Simulation summary

Task: estimate the SevenNet-0 (machine-learned potential) result for ordered InP₀.₆As₀.₄ (R3̄m).
Answer: incompressibility 74 GPa

Q: What does HSE06 give for Fe₂Pd₈Sb(100) (C2/m) (13.3 Å film)?
A: The E_vac − E_F is 4.26 eV.